DFT results

r²SCAN+rVV10 run on Ba2HfS2Se2(100) surface (I4/mmm, no. 139), film thickness 12.3 Å finished: ionization energy = 4.56 eV